HSE06 hybrid DFT gives Ca₃Ir₂Ge₄ (space group C2/m, #12) a N(E) within ~0.2 eV of EF of 0.349 states/eV per atom.
DFT (PBEsol) predicts that a (10-11)-oriented GST-124 surface (space group R-3m, #166) (7.3 Å thin film) has a N(E) within ~0.2 eV of EF of 0.486 states/eV per atom.
optB88-vdW predicts that TaVMoC₂ (space group R3m, #160) has a N(E) within ~0.2 eV of EF of 0.648 states/eV per atom.
BEEF-vdW predicts that a (110)-oriented Ru₄NiAl₅ surface (space group P4/mmm, #123) (8.4 Å thin film) has a N(E) within ~0.2 eV of EF of 0.752 states/eV per atom.
HSE06 hybrid DFT predicts that MgAuCu₂ (space group I4/mmm, #139) has a N(E) within ~0.2 eV of EF of 0.241 states/eV per atom and an average vF of 13.60 10⁵ m/s.
DFT-LDA gives a sheet of RhNbSe2Te2 (space group Pm) (2 layers) a N(E) within ~0.2 eV of EF of 0.167 states/eV per atom.
HSE06 hybrid DFT gives a (0001)-oriented TaRh₃ surface (space group R-3m, #166) (11.0 Å thin film) a N(E) within ~0.2 eV of EF of 0.695 states/eV per atom.
rev-vdW-DF2 gives MnAu₃ (space group P6₃/mmc, #194) (remark: not the ground state) a N(E) within ~0.2 eV of EF of 0.503 states/eV per atom, a spin polarization near the Fermi level of -36.22 % and a maximum atom-resolved spin moment of 3.959 Bohr magnetons.
r2SCAN meta-GGA predicts that a (110)-oriented Hf₂NbGa surface (space group P4/mmm, #123) (7.3 Å thin film) has a N(E) within ~0.2 eV of EF of 1.050 states/eV per atom.
optB88-vdW gives a (110)-oriented TiPtCuAl surface (space group F-43m, #216) (4.3 Å thin film) a N(E) within ~0.2 eV of EF of 0.888 states/eV per atom.
DFT (PBEsol) gives a (110)-oriented ordered FeGa₀.₂Al₀.₈ surface (space group P4/mmm, #123) (8.1 Å thin film) a N(E) within ~0.2 eV of EF of 0.928 states/eV per atom, a spin polarization near the Fermi level of -57.31 % and a maximum atom-resolved spin moment of 2.042 Bohr magnetons.
HSE03 predicts that the (10-10) surface of Mg5Bi (space group R32) (6.4 Å film) (remark: doubtful) has a N(E) within ~0.2 eV of EF of 0.327 states/eV per atom.